DFT results

- SiH$_{2}$CH$_{3}$ on Si-terminated tetragonal MoSi$_{2}$(112) in the presence of preadsorbed iodine (5.6 × 10¹⁴ atoms/cm²), slab area 1.24 × 10⁻¹⁴ cm² per cell: RPBE//rev-vdW-DF2 (remark: the same calculation in rev-vdW-DF2 missed its lab check on clean surfaces; the layer rearranges into a higher form than its reference, and a lower one may exist; the search may have missed a lower arrangement of the layer) formation energy (against CH4(g), SiH4(g) and H2(g)) 1.55 eV, change in adsorption energy from the clean surface (positive if weaker) 1.71 eV
- CH$_{2}$ adsorbate on the Si-terminated (011) surface of IrSi (axis setting b < a < c) precovered with 7.6 Si atoms per nm², slab area 1.57 × 10⁻¹⁴ cm² per cell: r2SCAN+rVV10//rev-vdW-DF2 (remark: the same calculation in rev-vdW-DF2 missed its lab check on clean surfaces) formation energy (against CH4(g) and H2(g)) -0.31 eV, change in adsorption energy from the clean surface (positive if weaker) -0.91 eV
- carbon in place of silicon close to where SiO$_{2}$ meets the polar surfaces of the 4H polytype of SiC, 1.3 Å into the amorphous SiO2 from interface 2, the C face, (000-1), of 4H-SiC against SiO2, at a site bonded to 4 O, Fermi level at the VBM of 4H-SiC, against graphite and Si: r2SCAN meta-GGA (remark: one site in one model; not checked against measurements) formation energy (charge +2) 7.27 eV, formation energy (charge +1) 6.72 eV, formation energy (charge 0) 6.57 eV
- an O vacancy near the interface of amorphous Al2O3 on monolayer WSe2, 4.9 Å into the amorphous Al2O3 from interface 2, at a site bonded to 3 Al, Fermi level at the VBM of monolayer WSe2, against O2 molecules: HISS (remark: one site in one model; not checked against measurements) formation energy (charge +1) 5.29 eV, formation energy (charge 0) 6.09 eV
- substitutional Ga on an Hf site near the amorphous HfO$_{2}$/amorphous In$_{3}$GaZn$_{2}$O$_{8}$ interface, 5.8 Å into the amorphous HfO2 from interface 1, at a site bonded to 6 O, Fermi level at the VBM of amorphous In3GaZn2O8, against α-Ga and hcp Hf: HSE06 hybrid DFT (remark: one site in one model; a hybrid's energy for a metal is a doubtful reference; not checked against measurements) formation energy (charge +1) 6.15 eV, formation energy (charge 0) 7.58 eV, formation energy (charge -1) 7.94 eV
- Al(CH3) adsorbed on Al-terminated γ-TiAl(110) precovered with 15.3 Al per nm², 1.37 nm² cell: r2SCAN+rVV10//rev-vdW-DF2 (remark: the same calculation in rev-vdW-DF2 missed its lab check on clean surfaces; the slab's lower magnetic state isn't used) formation energy (against Al(s), CH4(g) and H2(g)) -0.28 eV, change in adsorption energy from the clean surface (positive if weaker) 0.05 eV
- near-interface O interstitial in the o-Hf$_{0.5}$Zr$_{0.5}$O$_{2}$(100)/a-Al$_{2}$O$_{3}$ stack, 4.7 Å into the orthorhombic Hf0.5Zr0.5O2 from interface 2, bonded to 1 Hf + 2 Zr at charge 0, bonded to 2 Hf + 2 Zr at charge -2, Fermi level at the VBM of orthorhombic Hf0.5Zr0.5O2, against O2 molecules: HISS (remark: one site in one model; the defect moves or rebonds away from this site; not checked against measurements) formation energy (charge 0) 1.63 eV
- interstitial H near the interface of SiO$_{2}$ on the polar faces of Al$_{0.25}$Ga$_{0.75}$N, 2.6 Å into the Al0.25Ga0.75N from interface 2, the N face, (000-1), of Al0.25Ga0.75N against SiO2, bonded to 1 N at charge +1, bonded to 3 Al at charge -1, Fermi level at the VBM of Al0.25Ga0.75N, against H2 molecules: r2SCAN meta-GGA (remark: one site in one model; not checked against measurements) formation energy (charge +1) -1.04 eV
- O adatom on Rh(111) precovered with 6.0 P atoms per nm², slab area 1.01 × 10⁻¹⁴ cm² per cell: RPBE//rev-vdW-DF2 (remark: the same calculation in rev-vdW-DF2 missed its lab check on clean surfaces) formation energy (against H2O(g) and H2(g)) 0.13 eV, change in adsorption energy from the clean surface (positive if weaker) -0.48 eV
- SiBrI2 adsorbed on Si-terminated ZrSi2(021) (axes c < a < b): rev-vdW-DF2 (remark: this method missed its lab check; some starts fell apart, so it may be short-lived) formation energy (against HBr(g), SiH4(g), HI(g) and H2(g)) -3.57 eV
- interstitial B near the interface of SiO2 on Si3N4, 1.1 Å into the amorphous Si3N4 from interface 2, bonded to 1 N + 2 O at charge +3, bonded to 1 N + 1 O + 1 Si at charge -1, Fermi level at the VBM of amorphous Si3N4, against α-rhombohedral B: HSE06 hybrid DFT (remark: one site in one model; includes a wider rearrangement of the stack; not checked against measurements) formation energy (charge 0) 3.09 eV
- Cl on O's site in amorphous In-Ga oxide (In:Ga = 2:1), at an O site originally bonded to Ga at 1.87 Å, Ga at 1.89 Å, In at 2.41 Å, In at 2.47 Å, Fermi level at the conduction band minimum, against ½Cl2 and ½O2: HISS (remark: a learned potential made the glass; not checked against measurements; one site in one model; includes a lasting rearrangement of the glass) formation energy (charge +1) 2.22 eV
- Si vacancy near the interface of pseudomorphic Si$_{0.5}$Ge$_{0.5}$ on Si(001), 7.5 Å into the Si from interface 1, at a site bonded to 4 Si, Fermi level at the VBM of Si0.5Ge0.5, against Si: r2SCAN meta-GGA (remark: one site in one model; not checked against measurements) formation energy (charge +2) 4.83 eV, formation energy (charge +1) 4.38 eV, formation energy (charge 0) 3.99 eV, formation energy (charge -1) 4.04 eV, formation energy (charge -2) 4.20 eV
- SiHCl2 adsorbed on Ni-terminated δ-Ni2Si(100) (axes b < a < c) precovered with 2.9 CH2CHCH2 per nm², 1.05 nm² cell: RPBE//rev-vdW-DF2 (remark: the same calculation in rev-vdW-DF2 missed its lab check on clean surfaces) formation energy (against HCl(g), SiH4(g) and H2(g)) -1.24 eV, change in adsorption energy from the clean surface (positive if weaker) 1.08 eV
- OOH adsorbed on PF$_{3}$-precovered Mo(110) with 3.6 PF$_{3}$ per nm², slab area 1.12 × 10⁻¹⁴ cm² per cell: RPBE//rev-vdW-DF2 (remark: the same calculation in rev-vdW-DF2 missed its lab check on clean surfaces; only a state on top of the layer, and a chemisorbed one may have been missed) formation energy (against H2O(g) and H2(g)) 4.90 eV
- NH$_{2}$ adsorbed on a Ru(0001) slab already carrying 3.1 Me-amd per nm², 1.59 nm² cell, Me-amd: N,N'-dimethylacetamidinate: optB88-vdW//rev-vdW-DF2 (remark: the same calculation in rev-vdW-DF2 missed its lab check on clean surfaces) formation energy (against NH3(g) and H2(g)) -0.47 eV
- interstitial O near the SiO$_{2}$/Si(111) interface, 0.5 Å into Si from interface 2, q=0 bonding 2 Si, q=-2 bonding 2 Si, E$_{F}$ at VBM(Si), O$_{2}$ molecule reservoir: HISS (remark: one site in one model; not checked against measurements) formation energy (charge 0) -3.45 eV
- interstitial H in amorphous InGaZnO4, mean over 10 sites with 2 In around the site, Fermi level at the conduction band minimum, against ½H2: HSE06 hybrid DFT (remark: a learned potential made the glass; not checked against measurements) formation energy (charge -1, counting only the hydride at -1) 1.05 eV
- CH$_{2}$C(C)CC on Al/Ru-terminated RuAl(110): r2SCAN+rVV10//rev-vdW-DF2 (remark: the same calculation in rev-vdW-DF2 missed its lab check; the slab's lower magnetic state isn't used) formation energy (against CH4(g) and H2(g)) 6.78 eV
- CHCHCHCHC on the Si/Ti-terminated C54 TiSi$_{2}$(131) surface (a < b < c setting): RPBE//rev-vdW-DF2 (remark: the same calculation in rev-vdW-DF2 missed its lab check) formation energy (against CH4(g) and H2(g)) 6.48 eV
- cyclo[C(CH$_{3}$)N(CH$_{3}$)SiN(CH$_{3}$)] on Ni/Si-terminated NiSi(010) (b < a < c): r2SCAN+rVV10//rev-vdW-DF2 (remark: the same calculation in rev-vdW-DF2 missed its lab check) formation energy (against CH4(g), NH3(g), SiH4(g) and H2(g)) 3.03 eV
- a Ga vacancy near the interface of Al2SiO5 on GaN(0001), 3.5 Å into the GaN from interface 1, the Ga face, (0001), of GaN against Al2SiO5, at a site bonded to 4 N, Fermi level at the VBM of GaN, against α-Ga: HISS (remark: one site in one model; a hybrid's energy for a metal is a doubtful reference; not checked against measurements) formation energy (charge 0) 7.93 eV, formation energy (charge -1) 9.96 eV, formation energy (charge -2) 12.29 eV, formation energy (charge -3) 15.19 eV
- Ir(cyclo[C(CH2)CHCHCHCH])(cod) adsorbed on Ir(100), cod: 1,5-cyclooctadiene: optB88-vdW//rev-vdW-DF2 (remark: the same calculation in rev-vdW-DF2 missed its lab check; an adsorbate's ring lies on the surface, and has nearly left its metal) formation energy (against Ir(s), CH4(g) and H2(g)) 10.38 eV
- Al(CH$_{3}$)$_{2}$ on Al/Ir-terminated IrAl(110) with 7.8 preadsorbed Cl atoms/nm², slab area 1.02 × 10⁻¹⁴ cm² per cell: RPBE//rev-vdW-DF2 (remark: the same calculation in rev-vdW-DF2 missed its lab check on clean surfaces) formation energy (against Al(s), CH4(g) and H2(g)) 0.41 eV